{"formula": "Ac2SeTeH2", "sg": "P-3m1, trigonal", "case": "on the lattice of Ac2SeTeF2", "xc": "SevenNet-l3i5 (machine-learned potential)", "shear modulus (Hill average) [GPa]": 23.79, "Young's modulus (Hill average) [GPa]": 59.28, "elastic constant C11 [GPa]": 69.64, "elastic constant C12 [GPa]": 21.43, "elastic constant C13 [GPa]": 19.16, "elastic constant C33 [GPa]": 92.95}
{"formula": "Ag2AuAl", "sg": "P4/mmm, tetragonal", "xc": "EAM (force field)", "remark": "doubtful: it relaxed to a cell whose proportions differ from the given one's by over 8%", "shear modulus (Hill average) [GPa]": 30.84, "Young's modulus (Hill average) [GPa]": 85.08, "elastic constant C11 [GPa]": 182.7, "elastic constant C12 [GPa]": 81.01, "elastic constant C13 [GPa]": 102.9, "elastic constant C33 [GPa]": 128.9}
{"formula": "Sn3Ge12Pb", "sg": "P3m1, trigonal", "xc": "MACE-MPA-0 (machine-learned potential)", "shear modulus (Hill average) [GPa]": 26.27, "Young's modulus (Hill average) [GPa]": 68.38, "elastic constant C11 [GPa]": 92.85, "elastic constant C12 [GPa]": 42.71, "elastic constant C13 [GPa]": 34.11, "elastic constant C33 [GPa]": 109.5}
{"formula": "Na2MnF6", "sg": "P-31m, trigonal", "xc": "PBEsol", "shear modulus (Hill average) [GPa]": 23.78, "Young's modulus (Hill average) [GPa]": 60.59, "largest spin moment on one atom [μB]": 2.489, "Poisson's ratio (Hill average)": 0.274, "longitudinal speed of sound in a polycrystal [km/s]": 4.909, "transverse speed of sound in a polycrystal [km/s]": 2.740}
{"formula": "Mg2Cd4Se5S", "sg": "P1", "xc": "PET-OMat-S (machine-learned potential)", "shear modulus (Hill average) [GPa]": 15.98, "Young's modulus (Hill average) [GPa]": 42.96, "Poisson's ratio (Hill average)": 0.344, "longitudinal speed of sound in a polycrystal [km/s]": 3.849, "transverse speed of sound in a polycrystal [km/s]": 1.876, "elastic Debye temperature [K]": 206.2}
{"formula": "Cr2P2O7", "sg": "P21/c", "xc": "PET-OMat-S (machine-learned potential)", "shear modulus (Hill average) [GPa]": 42.98, "Young's modulus (Hill average) [GPa]": 109.5, "Poisson's ratio (Hill average)": 0.274, "longitudinal speed of sound in a polycrystal [km/s]": 6.311, "transverse speed of sound in a polycrystal [km/s]": 3.521, "elastic Debye temperature [K]": 508.4}
{"formula": "HfIrSn", "sg": "Pnma, orthorhombic", "xc": "PET-OMat-S (machine-learned potential)", "shear modulus (Hill average) [GPa]": 37.26, "Young's modulus (Hill average) [GPa]": 100.6, "energy relative to the P-62m structure [meV/atom]": 178.3, "Poisson's ratio (Hill average)": 0.351, "longitudinal speed of sound in a polycrystal [km/s]": 3.438, "transverse speed of sound in a polycrystal [km/s]": 1.649}
{"formula": "ScS (scandium monosulfide)", "sg": "P6_3/mmc, hexagonal", "xc": "PET-OMat-S (machine-learned potential)", "shear modulus (Hill average) [GPa]": 48.06, "Young's modulus (Hill average) [GPa]": 122.6, "elastic constant C11 [GPa]": 135.1, "elastic constant C12 [GPa]": 38.20, "elastic constant C13 [GPa]": 88.13, "elastic constant C33 [GPa]": 158.8}